Calculated properties

Q: What does r2SCAN+rVV10 give for the band of the Al-O stretch of OH bonded to two Al (2 modes per cell) at the reacting site before the step O-H* + O-MoF5* → (O)2MoF4* + HF (earlier: MoF6 binds at O-H and loses F as HF) on hydroxylated α-Al2O3(0001), with 15.3 bridging OH per nm² (1.4 nm² cell) (remark: such values missed their lab check in r2SCAN+rVV10; less sure, as it couples to atoms that were held)?
A: The ν̃_harm of the band's lowest-wavenumber component is 694 cm-1, the highest harmonic frequency in the band is 706 cm-1, the harmonic frequency (E ⊥ surface) is 696 cm-1 and the harmonic IR band position for light polarized parallel to the surface is 702 cm-1.

Q: What does r2SCAN+rVV10 give for the band of the umbrella of CH3 bonded to Si (3 modes per cell) at the reacting site after the step N-H* + SiMe3(NMe2) → N-SiMe3* + HNMe2 on (101̄0) face of AlN whose topmost Al atoms each carry one NH₂ and whose topmost N atoms each carry one H (cell area 0.9 nm²) (remark: the product may have lower forms)?
A: The ν̃_harm of the band's lowest-wavenumber component is 1260 cm-1 and the highest harmonic frequency in the band is 1271 cm-1.

Task: estimate the r2SCAN+rVV10 result for the band of the bend of SiH bonded to three C (8 modes per cell) at the reacting site after the step Si-H* + MoO2Cl2 → Si-MoO2Cl* + HCl on H-passivated 4H-SiC(0001) with one H per top-layer Si atom (cell area 1.0 nm²) (remark: the product may have lower forms; less sure, as it couples to atoms that were held).
Answer: ν̃_harm of the band's lowest-wavenumber component 766 cm-1 and highest harmonic frequency in the band 828 cm-1

Task: estimate the r2SCAN+rVV10 result for the band of the bend of GeH bonded to Ge and two Si (2 modes per cell) at the reacting site after the step PH3(g) → PH2* + H* (at the two atoms of one dimer (bare Ge and bare Ge)) on clean Si(001)-2×1 (2.4 nm² cell) (remark: the product may have lower forms).
Answer: ν̃_harm of the band's lowest-wavenumber component 548 cm-1 and highest harmonic frequency in the band 573 cm-1